DFT results

1. gas-phase reaction Se(OSiMe3)2 → Se(OSiMe3) + OSiMe3: PBE0-D3(BJ) Se-O bond distance to the departing ligand in the reactant complex 1.777 angstrom, total Wiberg-Mayer bond order to the leaving ligand 0.88, relaxed stretching force constant of the bond being broken 356 N/m, Bader charge of the leaving ligand in the reactant -0.49 e, non-ZPE-corrected dissociation energy to fragments in their unrelaxed geometries 296 kJ mol⁻¹